CrPd3Co2O6 (C2/m), -1.5% biaxial strain in the (001) plane by DFT-PBEsol → electronic density of states near the Fermi level (within about 0.4 eV) 0.392 states/eV per atom, spin polarization around the Fermi energy 19.73 %, maximum spin magnetic moment on a single atom 2.125 μ_B, strain energy E$_{s}$ 5.103 meV/atom, mean in-plane stress σ$_{∥}$ (positive = tensile) -5.399 GPa
tantalum niobium molybdenum sulfide (TaNbMo$_{2}$S$_{8}$) (Pm, no. 6), -2.4% axial strain in the [010] direction by rVV10 → electronic density of states near the Fermi level (within about 0.4 eV) 0.527 states/eV per atom, strain energy E$_{s}$ 6.552 meV/atom, applied uniaxial stress (σ > 0 for tension) -4.676 GPa
breathing pyrochlore CuGaCr$_{4}$S$_{8}$, +2% axial strain in the [111] direction by DFT-PBE (remark: doubtful) → electronic density of states near the Fermi level (within about 0.4 eV) 0.109 states/eV per atom, spin polarization around the Fermi energy 42.04 %, applied uniaxial stress (σ > 0 for tension) 2.428 GPa
Ni11Ge2Te4 (P4mm), at 2 GPa by rVV10 → electronic density of states near the Fermi level (within about 0.4 eV) 0.710 states/eV per atom
indium silver oxide (InAgO) (Cmme, no. 67), at a pressure of 15 GPa by revPBE → electronic density of states near the Fermi level (within about 0.4 eV) 0.154 states/eV per atom
niobium molybdenum selenide (NbMo$_{3}$Se$_{8}$) (Pmm2, no. 25), [001] axis strained by +3%, remaining dimensions unchanged by PW91 → electronic density of states near the Fermi level (within about 0.4 eV) 0.267 states/eV per atom
tungsten hafnium molybdenum silicide (W$_{3}$Hf$_{4}$MoSi$_{8}$) (Pm, no. 6) by DFT-PBEsol → electronic density of states near the Fermi level (within about 0.4 eV) 0.579 states/eV per atom
Ga$_{6}$N$_{3}$P$_{2}$As (P3m1, no. 156) by DFT-PBEsol → electronic density of states near the Fermi level (within about 0.4 eV) 0.082 states/eV per atom
Na5LiSe6 (P-62m), at 1.5 GPa by DFT-PBEsol (remark: doubtful: the k-mesh, or the interpolation on it, may be too coarse) → electronic density of states near the Fermi level (within about 0.4 eV) 0.300 states/eV per atom
HfTi3Si8 (C222), +2% biaxial strain in the (001) plane by WC → electronic density of states near the Fermi level (within about 0.4 eV) 0.356 states/eV per atom
TaW3S8 (Pmm2) by PBE+D3(BJ) → electronic density of states near the Fermi level (within about 0.4 eV) 0.218 states/eV per atom
tungsten titanium vanadium oxide (WTi$_{2}$VO$_{8}$) (Pmmm, no. 47), [100] axis strained by -1.5%, remaining dimensions unchanged by DFT-PBE → electronic density of states near the Fermi level (within about 0.4 eV) 0.476 states/eV per atom, spin polarization around the Fermi energy 50.87 %, maximum spin magnetic moment on a single atom 1.239 μ_B, strain energy E$_{s}$ 3.207 meV/atom, applied uniaxial stress (σ > 0 for tension) -5.863 GPa
scandium tantalum indium carbide (ScTaInC) (P$\bar{6}$m2, no. 187), ordered P$\bar{6}$m2 structure with 0% unlike-atom pairs by SCAN → electronic density of states near the Fermi level (within about 0.4 eV) 0.399 states/eV per atom
chromium sulfide (CrS$_{2}$) (Fd$\bar{3}$m, no. 227), (001) in-plane biaxial strain of +3% by DFT-PBEsol → electronic density of states near the Fermi level (within about 0.4 eV) 0.685 states/eV per atom, spin polarization around the Fermi energy 77.72 %, maximum spin magnetic moment on a single atom 2.261 μ_B, strain energy E$_{s}$ 6.607 meV/atom, mean in-plane stress σ$_{∥}$ (positive = tensile) 1.922 GPa
Sn$_{2}$Si$_{5}$C$_{2}$Ge$_{5}$ (R3m, no. 160), -2% axial strain in the [0001] direction by DFT-PBE → electronic density of states near the Fermi level (within about 0.4 eV) 0.114 states/eV per atom, strain energy E$_{s}$ 4.514 meV/atom, applied uniaxial stress (σ > 0 for tension) -3.485 GPa
Co2Pd3Si10 (I4/mmm) by revTPSS → electronic density of states near the Fermi level (within about 0.4 eV) 0.254 states/eV per atom
titanium cobalt silicide (TiCoSi) (Pnma, no. 62) by DFT (LDA) → electronic density of states near the Fermi level (within about 0.4 eV) 0.752 states/eV per atom
calcium silver oxide (CaAgO$_{2}$) (Cmme, no. 67) by PBE+D4 → electronic density of states near the Fermi level (within about 0.4 eV) 0.240 states/eV per atom
tungsten selenide (WSe$_{3}$) (P6/mmm, no. 191) by revTPSS → electronic density of states near the Fermi level (within about 0.4 eV) 0.716 states/eV per atom
niobium tungsten tin sulfide (NbWSn$_{2}$S$_{8}$) (Cm, no. 8), +2% axial strain in the [100] direction by PBE+D3(BJ) → electronic density of states near the Fermi level (within about 0.4 eV) 0.364 states/eV per atom, strain energy E$_{s}$ 0.410 meV/atom, applied uniaxial stress (σ > 0 for tension) 0.481 GPa
Si$_{3}$P$_{4}$ (I$\bar{4}$3d, no. 220) by r2SCAN+D3(BJ) (remark: doubtful) → electronic density of states near the Fermi level (within about 0.4 eV) 0.202 states/eV per atom
W$_{3}$VS$_{4}$Te$_{4}$ (P3m1, no. 156) by PBE+D3(BJ) → electronic density of states near the Fermi level (within about 0.4 eV) 0.205 states/eV per atom, spin polarization around the Fermi energy -27.39 %, maximum spin magnetic moment on a single atom 0.627 μ_B
niobium molybdenum nitride (Nb$_{3}$Mo$_{5}$N$_{8}$) (Cm, no. 8) by DFT-PBE (remark: doubtful: the differences between the cells may be largely numerical noise or rounding) → electronic density of states near the Fermi level (within about 0.4 eV) 0.450 states/eV per atom
intermetallic IrAgNiAl$_{9}$ (P4mm, no. 99) by DFT (LDA) (remark: doubtful) → electronic density of states near the Fermi level (within about 0.4 eV) 0.370 states/eV per atom
intermetallic Pd$_{2}$Ag$_{7}$Cu$_{3}$Sn$_{4}$ (Pm, no. 6) by DFT (LDA) → electronic density of states near the Fermi level (within about 0.4 eV) 0.313 states/eV per atom
VSn$_{4}$S$_{9}$Se (P3m1, no. 156) by DFT-r2SCAN → electronic density of states near the Fermi level (within about 0.4 eV) 0.160 states/eV per atom, spin polarization around the Fermi energy 80.61 %, maximum spin magnetic moment on a single atom 1.373 μ_B
Ti$_{5}$HfCN$_{5}$ (Cm, no. 8), -0.5% axial strain in the [100] direction by DFT-PBE → electronic density of states near the Fermi level (within about 0.4 eV) 0.364 states/eV per atom, strain energy E$_{s}$ 0.417 meV/atom, applied uniaxial stress (σ > 0 for tension) -2.443 GPa
WS3 (P6/mmm) by DFT-r2SCAN → electronic density of states near the Fermi level (within about 0.4 eV) 0.461 states/eV per atom
W$_{2}$GeSi$_{3}$ (Pm, no. 6), +1.5% axial strain in the [001] direction by DFT-PBEsol → electronic density of states near the Fermi level (within about 0.4 eV) 0.163 states/eV per atom, strain energy E$_{s}$ 4.138 meV/atom, applied uniaxial stress (σ > 0 for tension) 6.352 GPa
tungsten hafnium oxide (WHf$_{3}$O$_{8}$) (Cmmm, no. 65), with the lattice vectors of WTi$_{3}$O$_{8}$ by DFT-PBEsol (remark: doubtful: the average over energy may be far from the value at the Fermi level itself, and can even change the other way) → electronic density of states near the Fermi level (within about 0.4 eV) 0.410 states/eV per atom
Al$_{6}$NP$_{3}$Sb$_{2}$ (P3m1, no. 156), at a pressure of 4.5 GPa by DFT-PBE → electronic density of states near the Fermi level (within about 0.4 eV) 0.116 states/eV per atom
titanium iridium oxide (TiIr$_{3}$O$_{8}$) (C2/m, no. 12), +1.2% axial strain in the [010] direction by DFT-PBE → electronic density of states near the Fermi level (within about 0.4 eV) 0.427 states/eV per atom, strain energy E$_{s}$ 1.763 meV/atom, applied uniaxial stress (σ > 0 for tension) 4.176 GPa